DFT results

NbTaN2 in P-6m2
functional: PET-OMat-S (machine-learned potential)
Voigt–Reuss–Hill shear modulus: 218.0 GPa
Hill Young's modulus EH: 536.4 GPa
c11: 615.6 GPa
c12: 192.0 GPa
c13: 151.7 GPa
c33: 770.8 GPa